- gaseous WI5, name: tungsten pentaiodide: binary-encounter-Bethe (BEB) theory on G0W0 levels//ωB97X-D3(BJ) (remark: not checked against measurements) electron-impact total ionization cross section (TICS) at 10 eV 1.53 Å², electron-impact total ionization cross section (TICS) at 12 eV 5.17 Å², electron-impact total ionization cross section (TICS) at 15 eV 12.2 Å², electron-impact total ionization cross section (TICS) at 20 eV 20.8 Å², electron-impact total ionization cross section (TICS) at 30 eV 30.1 Å², electron-impact total ionization cross section (TICS) at 50 eV 34.6 Å²
- near-interface In vacancy at HfO2 on In-terminated InAs(001), 0.2 Å into the InAs from interface 2, the lower cation-terminated (001) face of InAs against HfO2, at a site bonded to 2 As + 3 O: HSE06 (remark: one site in one model; one charge is only metastable; includes a wider rearrangement of the stack; the carrier is trapped on other atoms nearby; the defect moves or rebonds away from this site; not converged with the cell's size; this method missed its lab check) 0/-1 CTL referenced to the VBM of amorphous HfO2 1.97 eV, energy from the 0/-1 transition level up to the amorphous HfO2 CBM 3.58 eV
- amorphous In-Zn mixed oxide with a molar In-to-Zn ratio of 1:2, Zn atom (bonded to 4 O; 3.90 Å from the defect) at an O vacancy (charge 0; the missing O was bonded to 2 In and 1 Zn; nearest metals In at 1.6 Å, Zn at 1.6 Å, In at 2.1 Å, Zn at 2.9 Å and Zn at 3.2 Å): r2SCAN (remark: not checked against measurements; a learned potential made the glass; with the core hole its sign may differ) initial-state Zn 1s core-level binding energy shift relative to the Zn average in the defect-free film 0.10 eV, initial-state chemical shift of the Zn 1s XPS binding energy from the same atom's defect-free value 0.06 eV
- quartz-type germania, point defect Ag_Ge: G0W0 from r²SCAN + r²SCAN relaxation energies (remark: less sure for a partly filled d or f shell; the host's gap may be too narrow; not converged with the cell's size; not checked against measurements) trap level E_t − E_v (−/0) 3.06 eV, trap level E_t − E_v (2−/−) 4.65 eV
- adsorbate-free Ir(111), band of the Ir-C stretch of CH3 bonded to Ir (one mode per cell) at the reacting site after the step Pt(MeCp)Me3 → Pt(MeCp)Me2* + Me*, 1.0 nm² cell: r²SCAN+rVV10 (remark: not checked against measurements; other bonds also changed, which the equation doesn't show; the product may have lower forms) infrared intensity I_⊥ (per cell, field perpendicular to the surface plane) 0.0 km/mol
- formation of SiH2I* and I* from SiH2I2* on the Ni/Si-terminated NiSi(111) slab with PF3 preadsorbed at a surface density of 2.6 nm⁻², 1.16 nm² cell: harmonic transition-state theory on optB88-vdW//rev-vdW-DF2 (remark: the same calculation in rev-vdW-DF2 missed its lab check on clean surfaces' barriers; the layer rearranges into a higher form than its reference, and a lower one may exist; any barrier to entering the layer is left out) log₁₀ of the reaction probability per gas-surface collision at 300 °C, without blocking by the layer -3.5
- antiparallel bilayer of GaSe-type GaTe with its upper layer shifted 7/12 of the cell's long diagonal from AbbA AccA stacking, sites lettered from the bottom, anions in capitals, AbbA BaaB is at 1/3: r²SCAN+rVV10 (remark: not checked against measurements) energy relative to AbbA BaaB stacking 11.55 meV per unit cell, interlayer spacing d (between the facing atomic planes) 3.622 Å
- Si-alloyed polar Pca2₁ Hf0.25Zr0.75O2 with Si on 6.25% of cation sites, stress-free, one quasi-random Zr23Hf7Si2O64 cell, uniform polarization reversal through the tetragonal structure: PBEsol (remark: the same calculation in r2SCAN+rVV10 missed its lab check; a more distorted form of the stress-free polar phase is lower; real films switch at far lower fields) homogeneous-switching coercive field from the path's steepest slope, forward 10.7 MV/cm, homogeneous-switching coercive field from the path's steepest slope, backward 8.8 MV/cm